Calculated properties

Q: What does PBEsol on r²SCAN+rVV10 geometries give for La in place of Zr at the 180° domain wall on (010) in polar orthorhombic (Pca21) ZrO2 (with the tetragonal pattern kept and the polar layers in register, charge -1, defect at (0, 0, 0) of the non-polar parent's cell, one defect per 54 Å² of wall) (remark: not checked against measurements; uncorrected for its images' field, which can attract the wall)?
A: The abs(ΔE) between the two domains is 0.000 eV.

Q: What does r²SCAN+rVV10 give for one Ne atom in amorphous HfSiO4 (at one cell's lowest site, centred 2.74 Å from the nearest atom of the undisturbed glass, closest contact Ne to O 2.75 Å, at rest) (remark: a learned potential made the glass)?
A: The Bader topological charge of Ne is -0.02 e, the maximum displacement d_max of any glass atom is 0.02 Å and the glass strain energy is 0.00 eV.

Q: What does PBEsol ΔSCF on r²SCAN+rVV10 geometries give for an N atom (in C6H18N3Zr; bonded to 2 C and Zr; one of 3 alike) of the adsorbed product of the step Si-H* + Zr(NMe2)4 → Si-Zr(NMe2)3* + HNMe2 on dimerized (100) surface of Si0.5Ge0.5 with (2×1) periodicity and one hydrogen atom adsorbed on each dimer atom (adsorbate coverage of 0.82 per nm²) (remark: its lab check passed, but had no case like this; one random arrangement of the alloy; the product may have lower forms)?
A: The BE(N 1s) relative to E_vac of the surface prior to adsorption (single-line experimental calibration) is 403.01 eV.

Task: estimate the r²SCAN+rVV10 result for single-atom Ga on a suspended graphene sheet with a 4O-substituted divacancy rim (TS for passing through the sheet).
Answer: sheet distortion energy (E_dist) 3.56 eV

Q: What does r²SCAN on HSE06 geometries give for interstitial N next to interstitial N in 4H-SiC (P63mc) (4H polytype, charge +1, spin 1/2, about C1 symmetry, nucleus: N with 1 C at 1.39 Å and 2 Si at 1.67 to 1.73 Å, part of the defect, 2.14 Å from the atom with the most spin) (remark: this charge is never the stable one; in a test radical the isotropic part was over 25% off the all-electron value)?
A: The ¹⁴N Fermi contact hyperfine constant is 9.23 MHz and the ¹⁴N anisotropic hyperfine constant b (A∥ = a + 2b) is 8.88 MHz.

Q: What does transition-state theory on r²SCAN-D4//PBE0-D3(BJ) give for the gas-phase reaction Rh(C5Me5)(CO)2 + NH3 → Rh(NH2)(CO)2 + C5Me5H (remark: not checked against measurements; the saddle lies below the separated products; the barrier from the reactants' complex may be much higher)?
A: The log10 of the pseudo-first-order rate constant in s⁻¹ at 100 Pa of co-reactant and 200 °C is -12.0, the log10 of the pseudo-first-order rate constant in s⁻¹ at 100 Pa of co-reactant and 300 °C is -9.5 and the log10 of the pseudo-first-order rate constant in s⁻¹ at 100 Pa of co-reactant and 400 °C is -7.8.

Task: estimate the rev-vdW-DF2 result for SiH2N(C(CH3)(NCH(CH3)2))(CH(CH3)2) adsorbed on Ni-terminated δ-Ni2Si(100) (axes b < a < c).
Answer: shortest N–Ni bond length between adsorbate and surface 2.02 Å, shortest H–Ni bond length between adsorbate and surface 1.55 Å, shortest Si–Ni bond length between adsorbate and surface 2.21 Å, shortest Si(adsorbate)–Si(surface) bond length 2.77 Å, d_max(C-C) within the adsorbate 1.54 Å and longest C-N bond length in the adsorbate 1.48 Å

Task: estimate the scalar-relativistic MP2 result for the isolated neutral F–Zr diatomic system (lowest-lying state found, measured from the free-atom dissociation limit) (remark: not checked against measurements).
Answer: pair potential V(r) at r = 0.7 Å 239.3 eV, pair potential V(r) at r = 0.8 Å 135.4 eV, pair potential V(r) at r = 0.9 Å 78.07 eV, pair potential V(r) at r = 1 Å 45.50 eV, pair potential V(r) at r = 1.1 Å 25.87 eV and pair potential V(r) at r = 1.2 Å 13.24 eV

Q: What does transition-state theory on r²SCAN+rVV10 give for tricarbonyl(trimethylenemethane)ruthenium adsorbed on a full inhibitor layer of bis(dimethylamino)dimethylsilane (bound by SiMe2(NMe2)2 → SiC6H17N2* + ½ H2; 1.9 per nm²) on clean Ru(0001) (10 Pa gas pressure, 1.57 nm² cell) (remark: not checked against measurements; with estimated vibrations)?
A: The log10 θeq of the intact molecule at 250 °C, neglecting reactions is -9.6.

Task: estimate the rev-vdW-DF2 result for F–H bond scission in adsorbed HF on Mo(321) with a F precoverage of 10.8 × 10^14 cm⁻² (slab area 1.11 × 10⁻¹⁴ cm² per cell) (remark: the barrier may be too high, as the path starts above the reactants' lowest state).
Answer: breaking F-H bond distance at the TS 1.18 Å, magnitude of the TS imaginary frequency with the slab atoms held fixed 948 cm-1, net QTAIM charge on the adsorbate in the transition state -0.42 e and zero-point energy correction to the forward activation energy -0.18 eV

Q: What does r2SCAN meta-GGA give for an O atom (bonded to 3 In and 1 Ga at 1.83 to 2.35 Å) in low-density amorphous InGaZnO4 (5.24 g/cm³) (defect-free, melt-quenched sample 7) (remark: such values missed their lab check; a learned potential made the glass)?
A: The nuclear quadrupole coupling constant C_Q of ¹⁷O is -2.82 MHz and the EFG asymmetry parameter η is 0.69.

Task: estimate the r²SCAN+rVV10 result for an uncharged 180° domain wall in an SnS-type monolayer of SnS (at +4% strain along the armchair axis with the other axis held, started on a row with an upper metal, two walls per 6 cells) (remark: not checked against measurements; the wall may be at a saddle, and functionals differ widely).
Answer: domain-wall energy per unit length (negative when stripes are favoured) 83.87 meV/Å and polar displacement ratio u_max/u0 (peak between walls over uniform layer) 1.02

Task: estimate the transition-state theory on HSE06-D3(BJ)//r²SCAN+rVV10 result for the reaction O-H* + Ru(EtCp)2 → O-Ru(EtCp)* + EtCpH (Ru(EtCp)2 = bis(ethylcyclopentadienyl)ruthenium) at a full inhibitor layer of aniline (bound by aniline + OH* → C6H6N* + H2O; 3.6 per nm²) on Co native oxide surface model: wurtzite CoO(0001), 5.7 OH/nm², all bridging (10 Pa gas pressure, 1.40 nm² cell) (remark: not checked against measurements; a higher saddle may lie on the way; an unconfirmed saddle; other bonds change too; with estimated vibrations).
Answer: log10 of net reaction events per site per second at 150 °C, disregarding competing reactions -34.6, log10 of net reaction events per site per second at 250 °C, disregarding competing reactions -28.2 and log10 of net reaction events per site per second at 350 °C, disregarding competing reactions -23.8

Task: estimate the transition-state theory on r²SCAN+rVV10 result for the reaction Si-C + H2O → Si-OH + H-C of one molecule with one Si-C bond in a-SiC:H with 42 at.% H (modeled as Si40C44H60) (at one 1.91 Å bond picked for a low product, with the attacked Si bonded to 1 H and 3 C, and the leaving C to 1 H and 3 Si at angles of 101°, 103° and 131° to the bond) (remark: not checked against measurements; the glass is a bond-switching model; no tunnelling or back reaction).
Answer: log₁₀ A (pre-exponential factor A in s⁻¹, with zero-point correction, 25 °C) 13.1, log10 rate coefficient (s⁻¹, molecule already at the bond, 400 °C) 1.9, lg r at 400 °C (reaction frequency r per bond in s⁻¹, gas uptake equilibrated at 1 bar) -4.1, log₁₀ A (pre-exponential factor A in s⁻¹, with zero-point correction, 400 °C) 12.6, log10 rate coefficient (s⁻¹, molecule already at the bond, 900 °C) 6.3 and lg r at 900 °C (reaction frequency r per bond in s⁻¹, gas uptake equilibrated at 1 bar) 0.0

Q: What does ωB97M-V//PBE0-D3(BJ) give for the gas-phase reaction [AlMe2(OMe)]2 → 2 AlMe2(OMe) (remark: not checked against measurements)?
A: The ΔH_diss(298 K) is 242.4 kJ mol⁻¹, the free energy change ΔG for the reaction at 298 K, 1 bar is 182 kJ mol⁻¹, the free energy change ΔG for the reaction at 500 K, 1 bar is 139 kJ mol⁻¹ and the free energy change ΔG for the reaction at 700 K, 1 bar is 98 kJ mol⁻¹.

Task: estimate the rev-vdW-DF2//r²SCAN+rVV10 result for the reaction O-Sn(NMe2)3* + H2O + H2O → O-Sn(NMe2)2(OH)* + HNMe2 + H2O (co-reactant's ligand exchange; following O-H* + Sn(NMe2)4 → O-Sn(NMe2)3* + HNMe2; the grafted Sn is bonded to one O of the surface) on silanol-terminated SiO2(101) in the α-cristobalite structure, αOH = 4.9 OH/nm² (single silanols only) (slab model with a 1.63 nm² lateral cell) (remark: r2SCAN+rVV10 missed its lab check on barriers).
Answer: barrier height referenced to the adsorbed state 0.19 eV, saddle-point energy relative to the separated reactants -0.99 eV, reverse activation energy from the adsorbed products 0.50 eV and max(Ej − Ei) over all states i and later states j of the reaction path, including the desorbed state 1.30 eV

Task: estimate the ωB97X-D3(BJ) result for the transition state (TS) for gas-phase formation of W(OSi(OSiH3)3)Cl4 and CH3Cl from WCl5 and Si(OCH3)(OSiH3)3 (doublet path, step 2 of 2; second reactant: a molecular model of a methoxy group; surface modeled: silica).
Answer: C–Cl distance (bond formed in the reaction) 2.64 Å and carbon-chlorine bond order from Mayer analysis for the bond that the reaction forms 0.15

Task: estimate the rev-vdW-DF2 with HSE06 band edges result for the point defect W_i in alpha-gallium oxide (each chemical potential set to the energy per atom of the pure element) (remark: a lower state may be missing; an unsure finite-size correction; not checked against measurements).
Answer: energy of defect formation with the Fermi level at the gap centre 2.06 eV and energetically most favorable charge state, Fermi level halfway between VBM and CBM 4 e

Task: estimate the r²SCAN ΔSCF result for an O atom (bonded to 2 Hf at 1.95 to 1.97 Å with an angle of 108°; 2.7 Å from the defect's centre; 4.3 Å into the monoclinic HfO2(010) from the electrode's outer plane) at interstitial O (2.1 Å into the monoclinic HfO2(010) from the electrode's outer plane) in a stack of m-phase HfO2(010) film between TiN(001) contacts (remark: atoms' shifts narrowly missed their lab check; one small model of the interface; the stack has a lower, rebuilt form; includes a wider rearrangement of the stack; atoms move off their sites).
Answer: O 1s core-level shift relative to the same atom in the defect-free structure -0.70 eV

Task: estimate the r2SCAN meta-GGA result for an O atom (bonded to 2 In and 2 Zn; 3.74 Å from the defect) at interstitial H (charge +1; as a hydroxyl; nearest metals Ga at 2.5 Å, Zn at 2.5 Å, Zn at 2.6 Å, Zn at 2.7 Å and In at 2.8 Å) in amorphous multicomponent oxide with In, Ga and Zn cations in a mole ratio of 1:1:4 (remark: such values missed their lab check; a learned potential made the glass).
Answer: nuclear quadrupole coupling constant C_Q of ¹⁷O 2.71 MHz and EFG asymmetry parameter η 0.86

Task: estimate the r²SCAN+rVV10 result for the P42/nmc polymorph of ZrO2 with an overall cation-site Sr occupancy of 6.25%, a compensating O-site vacancy fraction of 3.12% and the dopants ordered to fill contiguous cation planes one at a time, perpendicular to the polar polymorph's c axis (fully relaxed Zr30Sr2O62 supercell) (remark: the tetragonal cell is distorted, and is tetragonal only on average).
Answer: mean Born charge of strontium 2.60 e, mean Born charge of zirconium 5.40 e and mean Born charge of oxygen -2.70 e

Task: estimate the optB88-vdW//rev-vdW-DF2 result for CH3CHCH adsorbed on the silicon-terminated (021) face of the C49 polymorph of TiSi2 (a axis shortest, b axis longest) (remark: the same calculation in rev-vdW-DF2 missed its lab check).
Answer: formation energy (reference species: CH4(g), H2(g)) 1.90 eV

Task: estimate the DFT-LDA result for the Mn-doped Σ13 (510)[001] symmetric tilt GB in fcc Cu (dopant on Cu site, 3.07 dopant atoms/nm²).
Answer: Mn solute magnetic moment 3.81 μ_B

Task: estimate the r²SCAN with spin–orbit coupling + Boltzmann transport with a constant mean free path result for Y5Ru2 (No. 15) (crystal structure from r²SCAN, cell edges b, c, a in order of increasing length) (remark: the same calculation in r2SCAN missed its lab check).
Answer: ordinary Hall effect (OHE) coefficient averaged over orientations at 295 K (weak field, negative for electrons) -7.17 ×10⁻¹⁰ m³/C